DFT results

| compound | system | functional | Hirshfeld spin population on the dimethyl sulfide ligand |
|---|---|---|---|
| gaseous Pt(CO)2(SMe2)⁻ | doublet, anion of: dicarbonyl(dimethyl sulfide)platinum | ωB97X-D3(BJ) | 0.14 |